We ran vdW-DF2 on the (10-10) surface of Y3RuAl3Sn2 in P-62m (6.2 Å film) and found that its calculated energy gap is 0.0 eV.
We ran r2SCAN+D3(BJ)-ATM on an O-on-N substitution in MoTi4C4N in R-3m, no. 166 (1 of 4 replaced) and found that its substitutional energy is -1.8 eV.
When rock-salt PuSb is calculated with DFT-r2SCAN, the heat of formation is -1.0 eV atom⁻¹. In the lab, PuSb (Fm-3m) shows a formation enthalpy of -150 kJ/mol (298 K).
When Bi2AgK2Cs3 in C2/m, no. 12 is calculated with DFT-HSE06, the calculated energy gap is 1.0 eV.